Calculated properties

bare bixbyite In2O3(111), etch step Cl2(g) → Cl (on 1 In and 1 O) + Cl (on 2 In), with the surface's In-O parted (Cl2 breaking its Cl-Cl bond), 1.78 nm² cell
functional: transition-state theory on rev-vdW-DF2//r2SCAN+rVV10
remark: not checked against measurements; a barrierless path may exist; a lower path may exist
log10 of the reaction rate per free site in s⁻¹ from the gas phase at 1 Torr and 600 °C: 4.5
log₁₀[k(25 °C)/s⁻¹] for reaction from the adsorbed complex: 10.1
log₁₀[k(250 °C)/s⁻¹] for reaction from the adsorbed complex: 10.8
log₁₀[k(600 °C)/s⁻¹] for reaction from the adsorbed complex: 11.2

hydroxylated α-Al₂O₃(0001) with 5.1 terminal and 5.1 bridging OH per nm², reaction O-H* + InMe3 → O-InMe2* + CH4 (first ligand exchange), slab area 1.37 nm² per cell
functional: RPBE//r2SCAN+rVV10
remark: not checked against measurements
binding energy of the reactant to the surface (negative if bound): 0.21 eV
overall reaction energy ΔE (isolated reactants → isolated products): -1.72 eV
energy change on going from infinitely separated reactants to surface-bound products, before any desorb: -1.16 eV

2H-WS₂, (Nb_W–Cl_S) defect complex, 2H polytype, at the measured lattice, charge 0, atom: Nb with 5 S at 2.43 to 2.44 Å and 1 Cl at 2.50 Å, part of the defect
functional: HSE06 ΔSCF on r2SCAN geometries
remark: such values missed their lab check, which had only other elements
Nb 3d core-level binding energy shift relative to substitutional Nb on the W site in charge state -1: 0.72 eV

diffusion of the interstitial H along the Σ7 (321)[-111] symmetric tilt grain boundary in CsCl-type NiAl
functional: RPBE
remark: not checked against measurements
energy change on moving the defect from bulk NiAl to the boundary (negative if energetically favourable): -0.47 eV

CHC* dissociation into CH* and C* on the Al/Ru-terminated RuAl(110) surface
functional: rev-vdW-DF2
remark: not checked against measurements
ΔEr (each adsorbed species calculated separately): -0.41 eV

clean GaN(101̄0), C atom (bonded to F and 2 C, and to Ga of the surface; one of 2 alike) of intact adsorbed hexafluorobutadiene, coverage 1.01 × 10¹⁴ cm⁻²
functional: r2SCAN on r2SCAN+rVV10 geometries
Bader charge on C in the ground state: 0.36 e
Bader charge on C in the core-hole state, including the charge of the hole: -0.34 e
adsorbate's uptake of Bader electrons in response to core ionisation (overstates the charge transfer): 0.60

monoclinic HfO2 (P21/c), S on O's site next to Sn on Hf's site, charge +1, spin 1/2, on the O site with 3 Hf at a mean 2.08 Å, about C1 symmetry, nucleus: Hf with 6 O at 2.06 to 2.18 Å and 1 S at 2.48 Å, 2.48 Å from the atom with the most spin
functional: HSE06
remark: this charge is never the stable one
Voronoi atomic spin population ρ: -0.002 electrons
local p-channel spin population (PAW-sphere projection): -0.001 electrons
Nd↑ − Nd↓ in the atom's PAW sphere: -0.003 electrons

inward diffusion of O at the Si/Ti-terminated Ti5Si3(0001) surface, the most weakly bound atom of an adsorbed layer of 4.2 O atoms/nm² (2 per cell), with the others left on the surface, from its most stable site up to 2.15 Å deep to that 2.15 to 4.3 Å deep
functional: rev-vdW-DF2
remark: not checked against measurements
overall barrier height excluding zero-point energy: 2.13 eV
zero-point vibrational energy (ZPVE) correction to the barrier height: -0.01 eV
prefactor of the rate constant at 300 °C: 6.3e+12 s⁻¹

the reaction Ni(cyclo[CCHCHCHCH])(Cp)* → Ni(Cp)* + cyclo[CCHCHCHCH]* on Ni/Si-terminated NiSi(010) (axes b < a < c)
functional: r2SCAN+rVV10//rev-vdW-DF2
remark: this method puts whole depositions too far uphill; an adsorbate's ring lies on the surface, and has nearly left its metal
ΔEr (each adsorbed species calculated separately): -0.67 eV

gaseous Ti(CH3C(O)O)I3
functional: ωB97X-D3(BJ)
electric dipole magnitude: 3.86 D

β-Ga₂O₃, (v_O–N_O) defect complex, on O bonded to 3 Ga at 1.91 Å on average and O bonded to 4 Ga at 2.01 Å on average, magnetization 1 μB per cell at charge 0 and 0 μB per cell at charge -1, not the lowest-energy form at charge -1
functional: r2SCAN
remark: one charge is never the lowest (negative U); the host also self-traps holes; such values missed their lab check
FWHM at 0 K of the luminescence from hole capture by a centre of charge -1: 0.49 eV

SiO₂-on-Si₃N₄ structure, N atom (bonded to 3 Si at 1.70 to 1.92 Å; 2.7 Å from the defect's centre; 1.0 Å into the amorphous Si3N4 from the interface) at an O vacancy (charge -1; spin moment 1 μB; 0.4 Å into the amorphous SiO2 from the interface) in a stack
functional: PBEsol ΔSCF on HSE06 geometries
remark: atoms' shifts narrowly missed their lab check; one small model of the interface; the carrier is trapped on other atoms nearby
initial-state term of ΔEB(N 1s) relative to the same atom in the defect-free model: -1.19 eV
core-hole screening contribution to the N 1s shift with respect to the same atom in the absence of the defect: -0.23 eV